compound & case & theory & remark & reaction energy of the ligand uptake step [eV] \\
\hline
fluorinated m-HfO$_{2}$($\bar{1}$11), F areal density 18.3 × 10¹⁴ cm⁻² & reaction Hf* + F* + Hacnac(g) → Hf(acnac)* + HF(g) (acnac = 4-iminopent-2-en-2-olate) at a top Hf atom (originally bonded to already come out onto the surface, 6.3 Å from its site, and has 6 F), reconstructed surface, 1.31 nm² cell & RPBE//r2SCAN+rVV10 & not checked against measurements; the surface has many rebuilt forms, and lower ones may exist; the surface is metastable, as it has a lower form & 0.92 \\
fluorinated α-phase Al$_{2}$O$_{3}$(0001) with 15.3 F per square nanometre & reaction Al* + F* + SiH4(g) → AlH* + SiH3F(g) at a top Al atom (originally bonded to 3 O and 3 F), cell area 1.37 nm² & RPBE//r2SCAN+rVV10 & not checked against measurements & 0.71 \\